[revTPSS] full-Heusler Ru₂TiSi: formation energy = -0.96 eV atom⁻¹
[revPBE] cubic CeRu₄Sb₁₂ [Im3̄]: formation energy = -0.31 eV atom⁻¹
[revPBE] rhombohedral boron subphosphide (B₆P) [R3̄m]: formation energy = -0.29 eV atom⁻¹; vs expt.: formation enthalpy = -129.7 kJ/mol (298 K, from white phosphorus; uncertainty up to 25 kcal/mol; assumed Debye temperature used, vapour equilibrium)
[MS2] ilmenite-type nickel(II) titanate: formation energy = -2.37 eV atom⁻¹; vs expt.: formation enthalpy = -287.35 kcal/mol (298 K)
[BLYP] 1T-VSe2 [P-3m1] (remark: it relaxed far from the starting structure): formation energy = -0.68 eV atom⁻¹
[PBE0] AuIn2 [Fm-3m]: formation energy = -0.27 eV atom⁻¹; vs expt.: formation enthalpy = -18 kcal/mol (298.15 K)
[MS2] monoclinic indium(III) bromide (InBr₃) [C2/m]: formation energy = -0.84 eV atom⁻¹; vs expt.: formation enthalpy = -428.9 kJ/mol (298 K)
[BEEF-vdW] triclinic NaYbP₂S₆ [P1̄]: formation energy = -0.82 eV atom⁻¹